Calculated properties

We ran vdW-DF on tetragonal Ca2Ga2Sr in I4/mmm and found that its near-Fermi-level density of states (DOS, window half-width ≈ 0.2 eV) is 0.817 states/eV per atom.
When CdHg2Zn2Se5 in Imm2 is calculated with DFT-HSE06, the formation energy from the elements is -0.61 eV atom⁻¹.
We ran DFT-r2SCAN on a neutral vacancy on the N sublattice (3-fold site) in monoclinic Fe2LiN3Sr2 in C2/c (32-atom supercell) and found that its near-Fermi-level density of states (DOS, window half-width ≈ 0.4 eV) is 0.166 states/eV per atom, its spin polarisation in the vicinity of the Fermi level is 6.25 %, its total magnetic moment per cell is 0.988 μB and its maximum local spin moment is 2.489 μB.
When In substituting for Al in LuAlO3 in Imma (1 in 8) is calculated with DFT-r2SCAN (remark: doubtful), the substitutional energy is 5.43 eV.